crystal, symmetry, method, Voigt–Reuss–Hill shear modulus [GPa], Young's modulus (Voigt–Reuss–Hill average) [GPa], Poisson's ratio (Hill), longitudinal wave velocity of the polycrystalline aggregate [km s⁻¹], transverse sound velocity vt of the polycrystalline aggregate [km s⁻¹], θD from the mean sound velocity [K]
OsMgO4, Pnc2, MACE-MPA-0 (machine-learned potential), 68.66, 175.2, 0.276, 5.628, 3.130, 466.6